{"compound": "LiPb2O6I", "space_group": "Fm-3m", "system": "+3% biaxial strain in the (111) plane", "method": "PBE", "volume [Å³ per atom]": 13.7}
{"compound": "LiInO2", "space_group": "I41/amd", "system": "-3% biaxial strain in the (001) plane", "method": "PBEsol", "volume [Å³ per atom]": 10.9}
{"compound": "zinc blende GaBi", "system": "at 4 GPa", "method": "rSCAN", "remark": "doubtful: the cell may not be fully relaxed", "volume [Å³ per atom]": 29.7}
{"compound": "ordered Na0.5Li0.5Mn2S4", "space_group": "F-43m", "system": "+1% biaxial strain in the (110) plane, other dimensions held", "method": "PBEsol", "mean distance to the nearest neighbour [Å]": 2.347, "shortest distance from Na to its first shell of neighbours [Å]": 2.489, "longest distance from Na to its first shell of neighbours [Å]": 2.495}